Computed values

| Crystal | Symmetry | Case | Functional | Remark | Energy relative to the Cm ordering with 33% unlike pairs [meV per atom] |
|---|---|---|---|---|---|
| monoclinic In3NAsSb | Cm | Cm atomic arrangement with 67% mixed pairs | HSEsol | doubtful: it includes the strain energy of another functional's geometry | -76.60 |